First-principles data

InBi3Te6 (R3m), start: r²SCAN by GW (G0W0@r2SCAN) => calculated band-gap energy 0.54 eV